formula & space group & system & method & root-mean-square displacement of Zn along one axis at 298 K by r2SCAN+U [Å] \\
\hline
ZnPt3O6 & Cmmm & element: Zn & r²SCAN+U, harmonic & 0.091 \\